Computed values

* amorphous InGaZnO4 of low density (5.24 g/cm³), O atom (bonded to 1 In and 2 Ga at 1.85 to 2.18 Å), defect-free, quenched sample 5: HSE06 on r2SCAN geometries (remark: such values missed their lab check; a learned potential made the glass; the sign means little, as η is near 1) ¹⁷O C_Q 5.35 MHz
* a-In–Ga–Zn–O with cation ratio In:Ga:Zn = 1:3:2, O atom (bonded to 1 In, 1 Ga and 2 Zn at 1.84 to 2.14 Å), defect-free, quenched sample 2: LAK on r2SCAN geometries (remark: such values missed their lab check; a learned potential made the glass) ¹⁷O C_Q 2.67 MHz
* amorphous In-Ga-Zn oxide (In:Ga:Zn = 10:1:1), O atom (bonded to 2 Ga and 1 Zn; 2.21 Å from the defect) at interstitial H (charge -1; as a hydroxyl; nearest metals Ga at 2.4 Å, In at 2.4 Å, Zn at 2.6 Å, In at 2.8 Å and In at 3.1 Å): HSE06 on r2SCAN geometries (remark: such values missed their lab check; a learned potential made the glass; metals trap two of the electrons, and in HSE06 such forms are almost never as stable as charge +1; includes a lasting rearrangement of the glass) ¹⁷O C_Q 4.60 MHz
* amorphous In-Ga mixed oxide with a molar In-to-Ga ratio of 1:1, O atom (bonded to 1 In and 2 Ga; 3.74 Å from the defect) at interstitial H (charge -1; as H on metal; nearest metals Ga at 1.6 Å, In at 1.8 Å, Ga at 3.3 Å, In at 3.3 Å and In at 3.5 Å): r²SCAN (remark: such values missed their lab check; a learned potential made the glass; usually not the lowest form at this charge; includes a lasting rearrangement of the glass) ¹⁷O C_Q 5.70 MHz, electric field gradient asymmetry parameter 0.74
* amorphous In-Ga-Zn oxide (In:Ga:Zn = 5:1:3), O atom (bonded to 2 In, 1 Ga and 1 Zn; 2.27 Å from the defect) at interstitial H (charge +1; as a hydroxyl; nearest metals In at 2.3 Å, In at 2.5 Å, In at 2.6 Å, Ga at 2.6 Å and In at 3.2 Å): LAK on r2SCAN geometries (remark: such values missed their lab check; a learned potential made the glass) ¹⁷O C_Q -3.55 MHz
* amorphous form of Ga$_{2}$O$_{3}$, O atom (bonded to 4 Ga at 1.91 to 2.23 Å), defect-free, quenched sample 2: HSE06 on r2SCAN geometries (remark: such values missed their lab check; a learned potential made the glass) ¹⁷O C_Q -2.14 MHz
* a-In–Ga–Zn–O with cation ratio In:Ga:Zn = 4:2:3, O atom (of a hydroxyl; neighbours Zn at 1.94 Å (which has 5 O), In at 2.11 Å (5 O); H at 1.017 Å; 1.02 Å from the defect) at interstitial H (charge +1; as a hydroxyl; nearest metals Zn at 2.3 Å, In at 2.4 Å, Ga at 2.5 Å, Zn at 2.7 Å and In at 3.0 Å): r²SCAN (remark: such values missed their lab check; a learned potential made the glass; includes a lasting rearrangement of the glass) ¹⁷O C_Q 4.42 MHz, electric field gradient asymmetry parameter 0.19
* amorphous In-Ga oxide (In:Ga = 3:1), O atom (bonded to 3 In at 2.11 to 2.17 Å), defect-free, quenched sample 4: LAK on r2SCAN geometries (remark: such values missed their lab check; a learned potential made the glass) ¹⁷O C_Q 3.52 MHz